{"compound": "reaction MoHCp(CO)3* → MoH(cyclo[CCHCHCHCH])(CO)3* + H* on Mo(110) precovered with 11.4 H per nm²", "system": "surface cell area 1.75 nm²", "method": "harmonic transition-state theory on optB88-vdW//rev-vdW-DF2", "remark": "the same calculation in rev-vdW-DF2 missed its lab check on clean surfaces' barriers; it may split as it lands; the barrier may be far too high, as the path may not begin at the reactant's lowest pose; may be too fast, as any rise to the separated fragments isn't counted", "log10 of the forward rate constant in s⁻¹ at 200 °C": -6.0, "log10 of the forward rate constant in s⁻¹ at 300 °C": -2.7, "log10 of the forward rate constant in s⁻¹ at 400 °C": -0.4}
{"compound": "amorphous oxide of Ga and Zn in the atomic ratio 5:1", "system": "Ga atom (bonded to 4 O at 1.83 to 1.90 Å) (the 2nd highest in coupling of 3 such), defect-free quenched configuration #7", "method": "LAK on r2SCAN geometries", "remark": "such values missed their lab check; a learned potential made the glass", "⁷¹Ga quadrupolar coupling constant C_Q [MHz]": -13.0}
{"compound": "clean Ni(111)", "system": "ordered monolayer of the amine C4H11N (R-NH2 → RNH2*, R = butyl), 3.85 molecules/nm², 1 per cell", "method": "r2SCAN+rVV10 on rev-vdW-DF2 geometries", "remark": "not checked against measurements; uncertain by about 0.2 μB", "ΔM_spin of the FM slab upon adsorption [μB per molecule]": -0.3}
{"compound": "dissociation of adsorbed CH3CH2OH into CH2CH2OH* and H* on Ru(0001) bearing 2.9 trimethylenemethane per nm²", "system": "1.02 nm² cell, tmm: trimethylenemethane", "method": "rev-vdW-DF2", "C–H distance in the transition state, breaking bond [Å]": 1.53, "ν‡ (magnitude of the imaginary frequency, fixed slab) [cm^-1]": 948, "Bader charge on the adsorbate in the transition state (net) [e]": -0.18, "ZPE difference between transition state and initial state [eV]": -0.13}
{"compound": "shorted FeCAP made of (001)-oriented Pca21 HfO2 and (111)-oriented, titanium-terminated TiN electrodes", "system": "8 cation planes thick, rock-salt TiN strained to fit the film, abrupt single-domain model, polarization counted from cubic fluorite, with 1/2 O added for each outermost cation at its top interface, polarized toward the top interface", "method": "PBEsol on r2SCAN+rVV10 geometries", "remark": "not checked against measurements", "out-of-plane electric field in the film (negative when opposite to the polarization) [MV/cm]": -0.7}
{"compound": "ferroelectric orthorhombic hafnium oxide", "system": "strontium substituting for hafnium, N↑ − N↓ equivalent to 0 μB at q = 0 and 1 μB at q = -1", "method": "DD-r2SCAN", "remark": "a lower electronic state was found; one charge is never the lowest (negative U); from an extrapolated curve; such values missed their lab check", "reorganization energy in charge state -1, from the optimized geometry of charge state 0 [eV]": 4.43, "Huang-Rhys parameter for charge state -1, from the relaxed geometry of charge state 0": 170}
{"compound": "SiCH3* dissociating to CH3* + Si* on Al/Cu-terminated η2-CuAl(001) (b < c < a)", "method": "RPBE//rev-vdW-DF2", "E_a from the adsorbed reactant [eV]": 1.02}
{"compound": "gas-phase reaction Hf(MeCp)2(CH3)2 + cyclo[NHSiH2NHSiH2] → Hf(NHSiH2NHSiH2CH3)(MeCp)2(CH3)", "system": "second reactant: a molecular model of a silazane ring of two Si; surface modeled: silicon nitride", "method": "PBE0-D3(BJ)//ωB97X-D3(BJ)", "remark": "not checked against measurements; a structure keeps a stray imaginary mode", "heat of reaction ΔH at 298 K [kJ/mol]": -157.6}
{"compound": "Ir(111)-(2×2) with 0.25 ML of O in fcc sites", "system": "N atom (bonded to 2 H and C, and to Ir of the surface; donating 2 H bonds to O) of intact adsorbed tBuNH2, θ = 0.98 nm⁻²", "method": "r2SCAN ΔSCF on r2SCAN+rVV10 geometries", "remark": "its lab check passed, but had no case like this", "N 1s binding energy (referenced to the Fermi level, calibrated to one measured line) [eV]": 399.25}
{"compound": "clean Co(0001)", "system": "surface Co atom (bonded to 9 Co, and to 2 C of the adsorbate; 0.1 Å above the adsorbate-free surface's top heavy atom) beside intact adsorbed C2H4, θ = 1.19 nm⁻²", "method": "RPBE ΔSCF on r2SCAN+rVV10 geometries", "remark": "about the mean of a spin-split line", "ΔBE(Co 2p3/2) vs. the substrate peak [eV]": 0.03}
{"compound": "clean monoclinic ZrO2(-111) slab", "system": "Cl atom (in Cl3Si; bonded to Si) of the adsorbed product of the step SiCl3* → SiCl2* + Cl* (earlier: Si2Cl6 dissociates at its bond to SiCl3; SiCl3 = trichlorosilyl), θ = 0.75 nm⁻²", "method": "HSE06 ΔSCF on r2SCAN+rVV10 geometries", "remark": "not checked against measurements; the product may have lower forms", "Cl 2p3/2 binding energy shift relative to Cl bonded to Si in gas-phase Si2Cl6 [eV]": -2.65}
{"compound": "α-cristobalite SiO2(101) surface with 4.9 single silanol groups per nm²", "system": "band of the O-H stretch of hydrogen-bonded OH bonded to Si (mixed with the O-H stretch of weakly hydrogen-bonded OH bonded to Hf and Si; the higher in wavenumber of 2 such; one mode per cell) at the reacting site after the step O-HfCl3* + glycol → O-HfCl2(OCH2CH2OH)* + HCl (earlier: HfCl4 binds at O-H and loses Cl as HCl), cell area 1.6 nm²", "method": "rev-vdW-DF2", "remark": "such values missed their lab check in r2SCAN+rVV10; the product may have lower forms", "harmonic wavenumber [cm^-1]": 3511}
{"compound": "Ge (germanium)", "space_group": "Fd-3m, cubic", "system": "interstitial palladium atom at a 30° Shockley partial dislocation, Burgers vector 1/6⟨112⟩, line along ⟨110⟩, glide plane (111), core structure: glide set, with its core atoms paired along the line, one defect per 16.1 Å of line", "method": "r2SCAN", "shortest interatomic distance from Pd in the bulk crystal (charge state 0) [Å]": 2.47, "q_Löwdin(Pd), bulk, defect charge 0 [e]": 0.37, "V_rel in bulk (charge state 0) [Å3]": 15.0}
{"compound": "4H-silicon carbide", "system": "magnesium substituting for silicon neighboring a carbon self-interstitial, k configuration on the Si sublattice, M(q = 0) = 0 μ_B, M(q = -1) = 1 μ_B", "method": "HISS", "remark": "other motions may carry the capture; such barriers missed their lab check, and real ones can be far lower", "Marcus-theory energy barrier to electron capture, initial charge 0 [eV]": 0.17}
{"compound": "zinc-blende Si0.5Ge0.5", "space_group": "F-43m, cubic", "system": "antimony substituting for silicon neighboring oxygen at an interstitial site, an ordered alloy, charge -1, Cs symmetry, local vibrational mode: the 7th highest of 8, in a phonon gap", "method": "r2SCAN", "remark": "its lab check passed, but had no case like this", "harmonic wavenumber [cm^-1]": 287, "harmonic vibrational frequency with ¹⁸O substituted for ¹⁶O at the defect O atom [cm^-1]": 282}
{"compound": "(0001)-oriented α-Al2O3 with a hydroxylated surface (15.3 bridging OH sites/nm²)", "system": "band of the C-O stretch of CO bonded to Ru (the higher in wavenumber of 2 such; one mode per cell) at the reacting site after the step Ru(dmbd)(CO)3 → Ru(dmbd)(CO)2* + CO (dmbd = 2,3-dimethylbutadiene), cell area 1.4 nm²", "method": "rev-vdW-DF2", "remark": "the product may have lower forms", "average bond length for the stretching mode [Å]": 1.167}
{"compound": "gas-phase reaction Al(CH3CH(CH3)O)(CH3)2 + Si(OH)2(OSiH3)2 → Al(OSi(OH)(OSiH3)2)(CH3)2 + CH3CH(CH3)OH", "system": "second reactant: a molecular model of a geminal silanol; surface modeled: silica", "method": "r2SCAN-D4//ωB97X-D3(BJ)", "remark": "not checked against measurements; the pair has a much lower bound form, so the molecule may stay on the site instead; the new group bends back onto the metal, which a surface may not allow", "heat of reaction ΔH at 298 K [kJ/mol]": -39.7}
{"compound": "pristine TiN (100) facet", "system": "C atom (in C4H10O3P; bonded to 3 H and C) of reacted BuPO3H2 (split into C4H10O3P (on Ti) and H (on Ti)), θ = 0.56 nm⁻²", "method": "r2SCAN on r2SCAN+rVV10 geometries", "remark": "other products may be lower; the hole is probably overscreened in this small cell; a charge-transfer final state, so the main line may lie higher", "QTAIM charge of C in the presence of the core hole, including the hole's charge [e]": -1.20, "adsorbate's uptake of Bader electrons in response to core ionisation (overstates the charge transfer)": 0.64}
{"compound": "(01-12) InF3 surface", "system": "reaction In* + 3 F* + 3 iPrOH(g) → In vacancy + In(OiPr)3(g) + 3 HF(g) at a top In atom (originally bonded to 6 F), 1.17 nm² surface cell", "method": "r2SCAN+rVV10", "remark": "this method missed its lab check on which materials etch", "overall ΔE per removed atom [eV]": 5.85}
{"compound": "reaction 1/2 [RuCl2(CO)3]2(g) + 3 [Al(CH3)2Cl]2(g) → RuAl2(s) + 4 Al(CH3)Cl2(g) + 3 CO(g) + 8 CH3(g)", "method": "r2SCAN+rVV10//rev-vdW-DF2", "remark": "this method missed its lab check, putting depositions too far uphill", "electronic contribution to the reaction energy [eV]": 16.74, "Gibbs free energy of reaction at 200 °C and 1 bar partial pressure of each gas [eV]": 7.47, "Gibbs free energy of reaction at 300 °C and 1 bar partial pressure of each gas [eV]": 5.77, "Gibbs free energy of reaction at 400 °C and 1 bar partial pressure of each gas [eV]": 4.10}
{"compound": "Ta-doped cubic SrTiO3 (Pm-3m) with 3.7% of the Ti sites substituted (6.2×10²⁰ cm⁻³)", "system": "periodic charge-neutral doping, pristine r2SCAN lattice constants, SOC not included", "method": "LAK on r2SCAN geometries", "remark": "the same calculation in HSE06 missed its lab check; forms that distort the whole host were lower", "Fermi level relative to the valence band maximum [eV]": 2.675, "optical effective mass of the conduction electrons [m₀]": 0.744, "unscreened Drude plasma energy [eV]": 1.07}
{"compound": "clean Pd(111)", "system": "surface Pd atom (bonded to 9 Pd, and to W of the adsorbate; 0.1 Å below the adsorbate-free surface's top heavy atom) beside reacted W(CO)6 (split into C5O5W (on Pd) and CO (on Pd)), θ = 0.95 nm⁻²", "method": "RPBE ΔSCF on r2SCAN+rVV10 geometries", "remark": "its lab check passed, but had no case like this; other products may be lower", "Pd 3d5/2 binding energy (referenced to the Fermi level, calibrated to one measured line) [eV]": 335.52, "ΔBE(Pd 3d5/2) vs. the substrate peak [eV]": 0.43}
{"compound": "F–Si(100)(2×1) with one Si–F bond per dimer atom", "system": "surface Si atom (bonded to F and 2 Si, and to F of the adsorbate; 1.5 Å below the adsorbate-free surface's top heavy atom) beside reacted NF3 (split into N (on Si) and 3 × F (on Si)), θ = 0.85 nm⁻²", "method": "r2SCAN on r2SCAN+rVV10 geometries", "remark": "other products may be lower", "Bader atomic charge q(Si) in the electronic ground state [e]": 1.53, "QTAIM charge of Si in the presence of the core hole, including the hole's charge [e]": 0.91}
{"compound": "short-circuited Rh(111)/wurtzite Al0.67Sc0.33N(0001)/Rh(111) capacitor", "system": "8 cation planes thick, ordered alloy with zigzag chains of the rarer cation, fcc Rh strained to fit the film, abrupt single-domain model, polarized from bottom to top, with one N moved from the film's outermost layer into the electrode at the bottom interface, one per 83 Å², neutral cell, planes counted from the interface that the polarization points away from", "method": "r2SCAN+rVV10", "remark": "not checked against measurements", "mean Bader charge per cation in cation plane 7 [e]": 2.22, "mean Bader charge per cation in cation plane 8 [e]": 2.15}